First-principles data

PBE run on WVN₂ [P6₃/mmc] finished: a-axis length = 2.799 Å, unit-cell parameter c = 11.14 Å
BLYP run on ZrTi₂N₃ [P3̄m1], (101̄0) surface plane, 10.6 Å film (remark: doubtful: it includes the strain energy of another functional's geometry) finished: surface energy per unit area = 2.21 J/m2
LDA run on NbWSe4 [P-6m2], V substituting for W, 1 in 4 (remark: doubtful: it includes the strain energy of another functional's geometry) finished: energy of substitution = -0.25 eV
PBEsol run on NaGa4 [I4/mmm], W substituting for Na, 1 in 5 finished: energy of substitution = 3.10 eV
PBE0@PBE run on LaTaO₄ [P2/c], (010) surface plane, 17.0 Å film finished: electron affinity (EA) = 1.57 eV
PBE run on VReSe₂S₂, two-dimensional (2D) nanosheet finished: mixing energy relative to isostructural VReS₄ and VReSe₄ sheets = -2.094 meV atom⁻¹
PBEsol run on IrPd₂NiGe₂ [P4̄m2] (remark: doubtful: it includes the strain energy of another functional's geometry) finished: E_form = -0.41 eV/atom
PET-OMat-S (machine-learned potential) run on MoPt2-type VPt2 [Immm], (100) surface, 9.6 Å film finished: surface energy per unit area = 2.27 J/m2